First-principles data

an extra S atom in amorphous WSi2, in one cell, at the most stable site, with nearby atoms Si 2.19, Si 2.36, Si 2.36, W 2.47 Å away
functional: r²SCAN
remark: a most stable site has a host atom moved to another place, and a lower one may have been missed; a learned potential made the glass
Bader charge on S: -1.35 e
partial atomic volume Ω_S (rough estimate): 23.1 Å^3
largest displacement of any host atom (here W): 2.66 Å

clean, symmetrically dimerized (2×1) diamond(100) surface, S atom (in C2H5S; bonded to C, and to C of the surface) of reacted EtSH (split into C2H5S (on C) and H (on C)), θ = 0.99 nm⁻²
functional: r2SCAN on r2SCAN+rVV10 geometries
remark: other products may be lower
atoms-in-molecules (AIM) charge on S in the ground state: 0.02 e
net Bader charge of the core-ionized sulfur atom, core-hole charge included: 0.01 e
ΔN_Bader of the adsorbate (core-hole state minus ground state, overestimates charge transfer): 0.59

2H-MoS2 [P6_3/mmc, no. 194], complex formed by oxygen replacing sulfur and titanium replacing molybdenum, 2H polytype, experimental lattice constants, charge state 0
functional: r²SCAN
average Bader charge of 2 S atoms 4.0 Å from the defect center: -0.63 e
Bader partial charge q on one molybdenum atom lying 4.1 Å from the defect center: 1.28 e

zinc-blende ZnS(110) with 1 H2S per top Zn (⅓ dissociated into SH and H), surface S atom (bonded to H and Zn, and to Zn of the adsorbate; 0.1 Å below the adsorbate-free surface's top heavy atom; one of 2 alike) beside the adsorbed product of the step S-H* + ZnEt2 → S-ZnEt* + C2H6, θ = 0.82 nm⁻²
functional: r2SCAN on r2SCAN+rVV10 geometries
remark: the surface is metastable, as it has a lower form; the product may have lower forms
atoms-in-molecules (AIM) charge on S in the ground state: -0.38 e
net Bader charge of the core-ionized sulfur atom, core-hole charge included: -0.27 e
full span of initial-state S 2p3/2 XPS shifts within the set of like atoms (highest − lowest): 0.24 eV

Cu [Fm-3m, no. 225], (100) cleavage through a layer of substitutional S on Cu sites, 3.92 S atoms/nm² (1 per 4 primitive in-plane cells), charge-neutral supercell, cleavage plane between atomic layers 1.79 Å apart, S in the crystal prior to cleavage
functional: r²SCAN
Bader charge on S: -0.72 e
minimum S-Cu distance: 2.527 Å

GaN(10-10) with one NH2 on each surface Ga atom and one H on each surface N atom, S atom (in SH; bonded to H, and to Ga of the surface; accepting 2 H bonds from N, donating an H bond to N) of the adsorbed product of the step NH2* + H2S → SH* + NH3, θ = 1.01 nm⁻²
functional: r2SCAN on r2SCAN+rVV10 geometries
remark: the product may have lower forms
atoms-in-molecules (AIM) charge on S in the ground state: -0.63 e
net Bader charge of the core-ionized sulfur atom, core-hole charge included: -0.37 e
ΔN_Bader of the adsorbate (core-hole state minus ground state, overestimates charge transfer): 0.41

bare Al(111), S atom (in F3S, which has no bond to the surface; bonded to 3 F) of reacted SF6 (split into F3S (with no bond to the surface) and 3 × F (on Al)), coverage 0.91 per nm²
functional: r2SCAN on r2SCAN+rVV10 geometries
remark: other products may be lower
atoms-in-molecules (AIM) charge on S in the ground state: 1.97 e

ZrSi2 [Cmcm, no. 63], migration of the sulfur interstitial, stable configuration: substitutional S plus the Si it ejects, evaluated at the highest-energy saddle for three-dimensional diffusion, 2 Si and 4 Zr around S, host Si shifted out of lattice positions
functional: r²SCAN
Bader charge on S: -1.53 e
V_Bader(S): 19.3 Å^3